Computed values

Q: What does r²SCAN give for Br2Cs2F2I2Ru (Fmmm, #69) (remark: doubtful: the cell and its end members may not have kept one structure)?
A: The energy of mixing from Cs2RuF2Br4 and Cs2RuF2I4 in the I4/mmm structure is 0.439 meV/atom.